Calculated properties

When N_O (site 1 of 2) in NaLiNb₂O₆ (space group R3, rhombohedral) (1 in every 24 substituted) is calculated with PBEsol0 (remark: doubtful), the theoretical width of the largest electronic gap close to EF is 3.062 eV.